First-principles data

With PBEsol+DMFT, we obtain for TaMnPd$_{6}$ (space group P4/mmm, no. 123) (P = 15 GPa) a largest lasting moment of a d shell in the paramagnet of 4.057 μB and a largest instantaneous moment of a d shell of 4.136 μB.